DFT results

GaP(111)B/AlAs(111)A heterojunction, fit 3 by HSE06 hybrid DFT (remark: not checked against measurements) => VBM of GaP relative to AlAs -0.03 eV, CBM of GaP relative to AlAs 0.21 eV
Sb₂TeSe₂(0001)/AlF₃(011̄2) heterojunction by r2SCAN+rVV10 with HSE06 band edges => VBM of Sb₂TeSe₂ relative to AlF₃ 8.35 eV, CBM of Sb₂TeSe₂ relative to AlF₃ -1.89 eV
As₂S₃(010)/ScAlN₂(110) [wurtzite (10-10)] heterojunction by r2SCAN+rVV10 with HSE06 band edges => VBM of As₂S₃ relative to ScAlN₂ 0.13 eV, CBM of As₂S₃ relative to ScAlN₂ -1.38 eV
InGaO₃(101̄2)/Ba₃As₁₄(001) heterojunction by r2SCAN+rVV10 with HSE06 band edges => VBM of InGaO₃ relative to Ba₃As₁₄ -2.52 eV, CBM of InGaO₃ relative to Ba₃As₁₄ -0.98 eV
GdScO₃(100)/GeSe(001) heterojunction by r2SCAN+rVV10 with HSE06 band edges (remark: 4f levels left out) => VBM of GdScO₃ relative to GeSe -2.50 eV, CBM of GdScO₃ relative to GeSe 2.45 eV
Nb₂O₅(100)/Ca₃BN₃(110) heterojunction by r2SCAN+rVV10 with HSE06 band edges => VBM of Nb₂O₅ relative to Ca₃BN₃ -2.86 eV, CBM of Nb₂O₅ relative to Ca₃BN₃ -0.05 eV
hexagonal Si₃N₄(112̄0)/BaAl₂Te₄(100) heterojunction by r2SCAN+rVV10 with HSE06 band edges => VBM of Si₃N₄ relative to BaAl₂Te₄ -2.64 eV, CBM of Si₃N₄ relative to BaAl₂Te₄ 1.14 eV
BeTe(110)/Ag₂ZnSnS₄(001) heterojunction by r2SCAN+rVV10 with HSE06 band edges => VBM of BeTe relative to Ag₂ZnSnS₄ -0.56 eV, CBM of BeTe relative to Ag₂ZnSnS₄ 0.50 eV
ThOS(001)/ZrOS(100) heterojunction by r2SCAN+rVV10 with HSE06 band edges => VBM of ThOS relative to ZrOS -0.05 eV, CBM of ThOS relative to ZrOS -1.68 eV
hexagonal BN(0001)/NaAlF₄(010) heterojunction by r2SCAN+rVV10 with HSE06 band edges => VBM of BN relative to NaAlF₄ 3.47 eV, CBM of BN relative to NaAlF₄ -0.31 eV
I-42d CuGaTe2(110) on F-43m ZnTe(110) by r2SCAN+rVV10 => VBM of CuGaTe₂ relative to ZnTe 0.56 eV
InAs(110)/Ta₃N₅(001) heterojunction by r2SCAN+rVV10 with HSE06 band edges => VBM of InAs relative to Ta₃N₅ 0.86 eV, CBM of InAs relative to Ta₃N₅ -1.08 eV
ZnTe(110)/AlSb(110) heterojunction by r2SCAN+rVV10 with HSE06 band edges => VBM of ZnTe relative to AlSb -0.38 eV, CBM of ZnTe relative to AlSb 0.10 eV
Pnnm CaBr2(100) on I-42d ZnSnAs2(110) by r2SCAN+rVV10 with HSE06 band edges => VBM of CaBr₂ relative to ZnSnAs₂ -2.64 eV, CBM of CaBr₂ relative to ZnSnAs₂ 2.60 eV
Fm-3m ZrO2(111) on R-3 Ba2BiSbO6(0001) by r2SCAN+rVV10 with HSE06 band edges => VBM of ZrO₂ relative to Ba₂BiSbO₆ -4.07 eV, CBM of ZrO₂ relative to Ba₂BiSbO₆ -1.78 eV
I4mm Pb2ZrTiO6(110) [perovskite (100)] on I-4 ZnGa2Te4(100) by r2SCAN+rVV10 with HSE06 band edges => VBM of Pb₂ZrTiO₆ relative to ZnGa₂Te₄ -0.13 eV
BeTe(110)/CuInSe₂(110) heterojunction, fit 2 by HSE06 hybrid DFT (remark: this method missed its lab check) => VBM of BeTe relative to CuInSe₂ -0.22 eV, CBM of BeTe relative to CuInSe₂ 1.43 eV
SrCaSi(100)/MgTi₂O₅(001) heterojunction by r2SCAN+rVV10 with HSE06 band edges => VBM of SrCaSi relative to MgTi₂O₅ 3.68 eV, CBM of SrCaSi relative to MgTi₂O₅ 0.07 eV
La₂O₂S(011̄1)/AlInN₂(100) [wurtzite (11-20)] heterojunction by r2SCAN+rVV10 with HSE06 band edges => VBM of La₂O₂S relative to AlInN₂ -0.40 eV, CBM of La₂O₂S relative to AlInN₂ 1.17 eV
SiC(110) (F4̄3m)/Bi₄Si₃O₁₂(110) heterojunction by r2SCAN+rVV10 with HSE06 band edges => VBM of SiC relative to Bi₄Si₃O₁₂ 1.73 eV
InN(101̄0)/hexagonal GaN(112̄0) heterojunction by r2SCAN+rVV10 with HSE06 band edges (remark: this method missed its lab check) => VBM of InN relative to GaN 0.65 eV, CBM of InN relative to GaN -1.86 eV; vs experiment: the interface of GaN with InN: conduction band offset = 2 eV (GaN's edge is the higher, film, nonpolar a-plane, from measured valence offset and known gaps, photoemission plus band gaps); the interface of GaN with InN (wurtzite): valence band offset = 1.04 eV (InN's edge is the higher, (0001) face, In/Ga-polar, includes polarization effects, photoelectron spectroscopy)
tetragonal BaTiO₃(100)/InGaAs₂(100) [zincblende (110)] heterojunction by r2SCAN+rVV10 with HSE06 band edges => VBM of BaTiO₃ relative to InGaAs₂ -2.55 eV, CBM of BaTiO₃ relative to InGaAs₂ 0.18 eV
Rb₂S(110)/Sr₃GaN₃(101̄1) heterojunction by r2SCAN+rVV10 with HSE06 band edges => VBM of Rb₂S relative to Sr₃GaN₃ -1.15 eV, CBM of Rb₂S relative to Sr₃GaN₃ 0.39 eV
CdZnTe₂(112) [zincblende (110)]/ZrS₂(0001) heterojunction by r2SCAN+rVV10 with HSE06 band edges => VBM of CdZnTe₂ relative to ZrS₂ 1.34 eV, CBM of CdZnTe₂ relative to ZrS₂ 1.20 eV